Computed values

Calculations on tetragonal AgBiCrMoO8 (space group I-4) with PBE+U (remark: doubtful: it includes the strain energy of another functional's geometry) yield an energy of mixing from AgBiCr2O8 and AgBiMo2O8 in the I-4 structure of -4.801 meV/atom.